With r²SCAN+rVV10, we obtain for C18H18CuN8O16 (space group P-1) a mean Bader charge on copper atoms of 1.30 e, a mean Bader charge on carbon atoms of 0.44 e, a mean Bader charge on oxygen atoms of -0.67 e, a mean Bader charge on nitrogen atoms of -0.06 e and a mean Bader charge on hydrogen atoms of 0.10 e.